Computed values

According to r²SCAN+rVV10, trigonal Mg2HgZn3Te6 in P3m1, #156 has a calculated smallest valence-to-conduction band gap at the same k-point of 0.992 eV.
According to HSE06, ScGaAl2N4 in Cmmm (+2.4% uniaxial strain along [100], other dimensions held) has a calculated smallest valence-to-conduction band gap at the same k-point of 3.421 eV.